Computed values

tantalum tin nitride (Ta<sub>8</sub>Sn<sub>3</sub>N<sub>4</sub>) (No. 147)
functional: r2SCAN
E<sub>form</sub>: -0.6 eV per atom

Fe-Ni-Ag-Hg compound Fe<sub>9</sub>Ni<sub>16</sub>Ag<sub>2</sub>Hg (No. 123)
functional: r2SCAN
E<sub>form</sub>: 0.3 eV per atom

AgY<sub>4</sub>Li<sub>3</sub>Se<sub>2</sub>S<sub>6</sub> (No. 166)
functional: r2SCAN
E<sub>form</sub>: -1.9 eV per atom

sodium indium aluminum fluoride (NaIn<sub>2</sub>AlF<sub>6</sub>) (No. 225)
functional: r2SCAN
E<sub>form</sub>: -2.9 eV per atom

LiGeSi3As4 (P2/m)
functional: r2SCAN+rVV10
E<sub>form</sub>: -0.2 eV per atom

Zr<sub>6</sub>GeSb (No. 81)
functional: r2SCAN
E<sub>form</sub>: -0.6 eV per atom

titanium osmium oxide (TiOsO<sub>3</sub>) (No. 148)
functional: r2SCAN+U+rVV10
E<sub>form</sub>: -1.9 eV per atom

Ba-Ir-Ga compound BaIrGa<sub>4</sub> (No. 51)
functional: r2SCAN
E<sub>form</sub>: -0.5 eV per atom

Mg2CdZnS4 (I-42m)
functional: r2SCAN
E<sub>form</sub>: -1.3 eV per atom

Ga<sub>3</sub>SeS<sub>2</sub> (No. 63)
functional: HSE06
E<sub>form</sub>: -0.7 eV per atom

nickel tellurite (NiTeO<sub>3</sub>) (No. 173)
functional: r2SCAN+U
E<sub>form</sub>: -1.2 eV per atom

barium protactinium oxide (Ba<sub>5</sub>Pa<sub>4</sub>O<sub>15</sub>) (No. 165)
functional: r2SCAN
E<sub>form</sub>: -3.6 eV per atom

InAlP2 (Pna21)
functional: HSEsol
E<sub>form</sub>: -0.5 eV per atom

Sn3Te (P4/mmm)
functional: r2SCAN+rVV10
E<sub>form</sub>: -0.1 eV per atom

WAs<sub>2</sub>O<sub>7</sub> (No. 5)
functional: r2SCAN+U
E<sub>form</sub>: -1.6 eV per atom

CuBTe<sub>2</sub> (No. 33)
functional: r2SCAN+rVV10
E<sub>form</sub>: 0.1 eV per atom